How well do first-principles methods describe rhombohedral Sm2Fe17N3?

Density: calculated: r2SCAN 7.71 g/cm³ | measured: 7680 kg/m³, or 7.68 g/cm³ (rhombohedral, Th2Zn17 type)